crystal & case & functional & shortest bond from adsorbate C to surface Y [Å] & shortest bond from adsorbate Ga to surface O [Å] & largest change in Ga-C bond length on adsorption [Å] & largest change in C-H bond length on adsorption [Å] \\
\hline
GaMe3 adsorbed on bare bixbyite Y2O3(111) & undissociated, 0.52 molecules/nm² & r²SCAN+rVV10 & 2.77 & 1.94 & 0.086 & 0.012 \\